Computed values

Zr3CN2 (P-6m2); HSE12s; mean density of states in a window of roughly ±0.4 eV centred on EF 0.219 states/eV per atom